Computed values

compound & space group & case & theory & remark & result \\
\hline
O7 Ru1 Sr3 Ti1 & I4mm & - & DFT-r2SCAN & - & density of states within about 0.4 eV of the Fermi energy 0.140 states/eV per atom; largest atomic spin magnetic moment 1.236 μB \\
Al1 Rh1 Y4 & F-43m & Tl atom occupying an Al lattice site, sublattice concentration 1/4 & optB88-vdW & - & density of states within about 0.4 eV of the Fermi energy 0.859 states/eV per atom \\
HfZr5N6 & P-6m2 & Sc substituting for Zr (site 1 of 3), 1 in 20 & SG4 & - & density of states within about 0.4 eV of the Fermi energy 0.259 states/eV per atom \\
Al1 Mg1 Y2 & P4/mmm & Zn atom occupying an Al lattice site, sublattice concentration 1/8 & DFT-HSE06 & - & density of states within about 0.4 eV of the Fermi energy 0.581 states/eV per atom \\
Al2 As1 Ga1 N2 & P1 & Fe atom occupying a Ga lattice site (site 1 of 2), sublattice concentration 1/8 & DFT-PBEsol & doubtful: this method may have relaxed the cell to another structure than the given one & density of states within about 0.4 eV of the Fermi energy 0.119 states/eV per atom; near-EF spin polarization -29.21 %; net spin magnetization integrated over the cell 3.327 μB; largest atomic spin magnetic moment 2.746 μB \\
Nb1 Pt1 Se4 Sn2 Te4 & P2/m & - & SCAN+rVV10 & - & density of states within about 0.4 eV of the Fermi energy 0.461 states/eV per atom \\
Ba1 Co1 Ga4 & Pmma & Au atom occupying a Co lattice site, sublattice concentration 1/4 & DFT (LDA) & - & density of states within about 0.4 eV of the Fermi energy 0.412 states/eV per atom \\
Mg14 Si1 Zn1 & P-6m2 & neutral Mg vacancy (next to 10 Mg and 2 Si), 32-atom host supercell & HISS & - & density of states within about 0.4 eV of the Fermi energy 0.339 states/eV per atom \\
MoNi3 & P63/mmc & neutral Mo-on-Ni antisite, 24-atom cell & HSEsol & - & density of states within about 0.4 eV of the Fermi energy 0.530 states/eV per atom \\
Sb8 Te3 & C2/m & I atom occupying a Te lattice site (6-fold site), sublattice concentration 1/9 & OFR2 & - & density of states within about 0.4 eV of the Fermi energy 0.333 states/eV per atom \\
Cu2 Ir3 Rh2 & Imm2 & - & DFT-HSE06 & - & density of states within about 0.4 eV of the Fermi energy 0.762 states/eV per atom \\
Ir1 Si3 Th1 & I4mm & Ga atom occupying a Si lattice site (5-fold site), 16.7% Ga-doped, at a (001) biaxial strain of -2% (ordered structure's axes) & DFT-r2SCAN & - & density of states within about 0.4 eV of the Fermi energy 0.356 states/eV per atom \\
Sn4S6SeTe & P3m1 & - & HSE06+D3(BJ) & - & density of states within about 0.4 eV of the Fermi energy 0.116 states/eV per atom \\
In3Sn & P4/mmm & Ge substituting for Sn, 1 in 8 & DFT-PBEsol & - & density of states within about 0.4 eV of the Fermi energy 0.477 states/eV per atom \\
As3 La8 P1 Se4 & R-3m & Br atom occupying a Se lattice site (site 1 of 2), sublattice concentration 1/8 & DFT-PBEsol & - & density of states within about 0.4 eV of the Fermi energy 0.449 states/eV per atom \\
Fe1 Mg2 O4 & Fddd & neutral Fe antisite on the Mg site, 28-atom host supercell & MS1 & - & density of states within about 0.4 eV of the Fermi energy 0.283 states/eV per atom; near-EF spin polarization 90.18 %; net spin magnetization integrated over the cell 20 μB; largest atomic spin magnetic moment 3.865 μB \\